DFT results

We ran GGA-PBEsol on Rb2AuCl [R-3m] and found that its hole mass (harmonic mean over directions) is 2.729 m_e, its shear modulus (Hill average) is 6.46 GPa, its Young's modulus (Hill average) is 16.75 GPa, its elastic constant C11 is 21.23 GPa and its elastic constant C12 is 7.44 GPa.
We ran GGA-PBEsol on NbIrCo2 [P4/mmm] (-1.6% biaxial strain in the (110) plane) and found that its volume is 12.4 Å³/atom.
We ran r²SCAN on Sn2TaNbO7 [Cm] (+3% uniaxial strain along [001]) and found that its static permittivity is 27.4.
When AgCuCdSiSe4 [I-4] (+1.2% uniaxial strain along [110]) is calculated with GGA-PBEsol, the lowest optical phonon at the zone centre (negative if imaginary) is 31.86 cm⁻¹.
We ran r²SCAN on ordered Mg0.25Hg0.75O [I4/mmm] and found that its reflectance at 589 nm is 23.20 %, its refractive index at 589 nm is 2.632, its extinction coefficient at 589 nm is 0.719, its refractive index at 193 nm is 1.526 and its extinction coefficient at 193 nm is 0.857.
When ordered AuSI0.5Br0.5 [P1] is calculated with HSE06+D3(BJ), the calculated band gap is 0.87 eV.
When BiGaO2S [P4mm] is calculated with DD-r2SCANH, the calculated band gap is 2.79 eV.
We ran GGA-PBEsol on Sc2GaAl2N5 [R3m] and found that its bulk modulus is 231 GPa.
We ran r²SCAN on ordered Mg0.2Zn0.8Se0.2Te0.8 [Imm2] (-2.4% uniaxial strain along [001]) (remark: without LO-TO splitting) and found that its top optical phonon is 304 cm-1.
When TiPtAu [P4/nmm] is calculated with LDA, the calculated band gap is 0.00 eV.
We ran GGA-PBEsol on LiRhF4 [Cmmm] (+1.2% uniaxial strain along [010]) and found that its lowest optical phonon at the zone centre (negative if imaginary) is 61.24 cm⁻¹.
We ran r²SCAN on Ba2NbO4 [I4/mmm] and found that its lattice constant a is 4.100 Å, its lattice constant c is 13.40 Å, its density is 6.363 g/cm³ and its mean distance to the nearest neighbour is 2.232 Å.
When TaNSe [R-3m] is calculated with r2SCAN+D3(BJ) (remark: doubtful: the gap is so narrow that the bands may be inverted), the mean electron mass is 1.41 m_e.
We ran r²SCAN on ordered AlP0.2As0.2Sb0.6 [Imm2] (at 3 GPa) (remark: doubtful) and found that its static permittivity is 10.9.
When double perovskite Sr2AlNbO6 (-1% biaxial strain in the (110) plane) is calculated with GGA-PBEsol, the energy relative to the unstrained cell is 2.798 meV/atom and the mean in-plane stress, positive in tension is -3.894 GPa.
When Zr2Pt2GaSb [I-42d] (+2.4% uniaxial strain along [110]) is calculated with r²SCAN (remark: without LO-TO splitting), the top optical phonon is 231 cm-1.
We ran mBEEF on Zr2Si [I4/mcm] (+0.8% biaxial strain in the (001) plane) and found that its density of states within about 0.2 eV of the Fermi level is 0.450 states/eV per atom, its energy relative to the unstrained cell is 1.923 meV/atom and its mean in-plane stress, positive in tension is 2.140 GPa.
We ran GGA-PBEsol on CdZn4S4Te [R3m] and found that its lowest optical phonon at the zone centre (negative if imaginary) is 32.57 cm⁻¹ and its lattice thermal conductivity across the c axis at 300 K is 9.974 W/(m K).
When MgBe5S2Te4 [P3m1] is calculated with HSE, the lattice constant a is 3.888 Å, the lattice constant c is 19.37 Å, the density is 4.215 g/cm³, the mean distance to the nearest neighbour is 2.309 Å, the shortest distance from Te to its first shell of neighbours is 2.398 Å and the longest distance from Te to its first shell of neighbours is 2.646 Å.
We ran GW (G0W0 from r2SCAN) on SrMg2Bi2 [I4/mmm] (-1% biaxial strain in the (001) plane) and found that its calculated smallest direct gap is 0.872 eV.
We ran PBEsol+SOC on TiCo2Al2 [I4/mmm] (at 6 GPa) and found that its net moment is 0.50 μB/atom.
When Be2PN3 [Cmc2_1] (+1.5% uniaxial strain along [001]) is calculated with r²SCAN (remark: without LO-TO splitting), the top optical phonon is 1020 cm-1.
We ran GGA-PBEsol on ordered ScAl0.25Ga0.75 [Cm] (at 10 GPa) (remark: without LO-TO splitting) and found that its top optical phonon is 381 cm-1.
We ran MACE-MPA-0 (machine-learned potential) on InAl7N5P3 [Pm] and found that its shear modulus (Hill average) is 53.97 GPa, its Young's modulus (Hill average) is 142.2 GPa, its Poisson's ratio (Hill average) is 0.317, its Vickers hardness (empirical estimate) is 8.150 GPa, its longitudinal speed of sound in a polycrystal is 7.759 km/s and its transverse speed of sound in a polycrystal is 4.017 km/s.